First-principles data

When GaGeS (space group R3̄m) is calculated with r2SCAN+D4, the net moment is 0.00 μB/atom.
When CuZn₄PS₃ (space group P3m1) is calculated with HSE06, the calculated band gap is 0.80 eV.
When Sc₂Te₉ (space group C2/m) (no spin) is calculated with r2SCAN+rVV10, the energy of formation is -0.52 eV/atom.
When In₃NbS₂ (space group P6̄m2) (wavelength: 886, thickness: 10) is calculated with r2SCAN, the least plasma energy over polarisations is 1.57 eV, the reflectance at 886 nm is 76 %, the plasmonic quality −ε1/ε2 at 886 nm is 1.41, the lightness L* is 82, the redness a* is 2 and the yellowness b* is 2.
When RbHgAs (space group Cmcm) is calculated with r2SCAN, the density is 5.59 g/cm³, the energy above competing phases is 36 meV/atom and the cohesive energy is 1.78 eV/atom.
We ran r2SCAN on VReO₆ (space group P1) and found that its density is 5.32 g/cm³ and its cohesive energy is 5.63 eV/atom.
We ran r2SCAN on Heusler LiNi₂Ge and found that its plasma energy in r2SCAN is 6.51 eV, its resistivity at 300 K of a square wire 8 nm wide in r2SCAN is 20.5 μΩ cm, its phonon-limited resistivity at 77 K by Ziman's formula in r2SCAN is 1.63 μΩ cm, its rise of the phonon-limited resistivity with temperature at 300 K in r2SCAN is 0.36 % per K, its Drude lifetime of the electrons at 300 K is 11.9 fs and its ratio of the highest to the lowest resistivity by direction in r2SCAN is 1.
When Lu₂AsBr₂ (space group P3̄m1) is calculated with rev-vdW-DF2, the density is 7.37 g/cm³, the energy above competing phases is -46 meV/atom and the states at Fermi level is 0.25 per eV per atom.
When PdSb₃As₃P (space group Pm3̄m) is calculated with LDA, the net moment is 0.00 μB/atom.
When Na₂Ca₂Rh₃H₁₂ (space group Fmmm) is calculated with r2SCAN, the energy of formation is -0.53 eV/atom.
When PbTiF₆ (space group F4̄3m) is calculated with an optimally tuned hybrid (PBE-based), the tuned share of exact exchange at short range is 38.5 % and the spread of the Wannier function that it's tuned on is 0.61 Å².
When CaAlTeBr₃ (space group P3m1) (temperature: 300, carriers: holes, doping: 19) is calculated with r2SCAN, the mobility of holes at 300 K by AMSET along the second-best axis is 39 cm²/(V s), the share of polar phonons in the pure crystal's scattering of holes at 300 K is 86 %, the holes' deformation potential is 2.2 eV and the electronic permittivity, as AMSET was given it is 3.8.